Calculated properties

La₂RuN₃ (Immm) by HISS → electronic density of states near the Fermi level (within about 0.4 eV) 0.243 states/eV per atom
L10 FePt (P4/mmm), Cu substituting for Fe, 1 in 16 by GGA-PBEsol → electronic density of states near the Fermi level (within about 0.4 eV) 0.787 states/eV per atom, spin polarisation of the electronic states near the Fermi level -33.05 %, total magnetic moment per cell 49.47 μ_B, largest atomic spin magnetic moment 2.993 μ_B